Compound; Symmetry; System; Method; Result
GaBP2; P-4m2; +2% biaxial strain in the (001) plane; SevenNet-l3i5 (machine-learned potential); "energy relative to the unstrained cell 7.045 meV/atom; mean in-plane stress, positive in tension 3.731 GPa"
CdTe; -; (001) plane strained biaxially by +3%, remaining dimensions unchanged; revPBE+D3(BJ); "energy relative to the unstrained cell 16.24 meV/atom; mean in-plane stress, positive in tension 2.386 GPa"
O3-NaO2Sc; -; (0001) plane strained biaxially by +2%, remaining dimensions unchanged; DFT-PBEsol; "energy relative to the unstrained cell 9.198 meV/atom; mean in-plane stress, positive in tension 6.407 GPa"
rhombohedral KNbO3; No. 160; (0001) plane strained biaxially by -2.25%, remaining dimensions unchanged; LAK; "energy relative to the unstrained cell 15.46 meV/atom; mean in-plane stress, positive in tension -8.047 GPa"
cristobalite-type BPO4; I-4; +1.5% biaxial strain in the (110) plane; MACE-MPA-0 (machine-learned potential); "energy relative to the unstrained cell 2.515 meV/atom; mean in-plane stress, positive in tension 2.382 GPa"
AsGa; -; uniaxial strain ∥ [110]: -2.4%; bond-order (force field); "energy relative to the unstrained cell 4.486 meV/atom; uniaxial stress, positive in tension -2.626 GPa"
InN; -; uniaxial strain ∥ [0001]: +0.5%; GFN1-xTB (tight binding); "energy relative to the unstrained cell 0.133 meV/atom; uniaxial stress, positive in tension 0.486 GPa"
InP; -; (001) plane strained biaxially by +1.5%, remaining dimensions unchanged; PET-OMat-S+D3(BJ) (machine-learned potential); "energy relative to the unstrained cell 4.878 meV/atom; mean in-plane stress, positive in tension 1.966 GPa"
AlBP2; R3m; -2% uniaxial strain along [11-20]; DFT (LDA); "energy relative to the unstrained cell 3.854 meV/atom; uniaxial stress, positive in tension -4.001 GPa"
zincblende AlP; -; uniaxial strain ∥ [001]: -2%; PET-OMAD-S (machine-learned potential); "energy relative to the unstrained cell 1.877 meV/atom; uniaxial stress, positive in tension -1.457 GPa"
cubic perovskite CsCdF3; Pm-3m; +1% biaxial strain in the (001) plane; DFT (r2SCAN); "energy relative to the unstrained cell 1.089 meV/atom; mean in-plane stress, positive in tension 1.278 GPa"
B2NP; No. 38; uniaxially strained by -4.5% along [100], zero transverse strain; PBE+D3(BJ); "energy relative to the unstrained cell 34.46 meV/atom; uniaxial stress, positive in tension -22.50 GPa"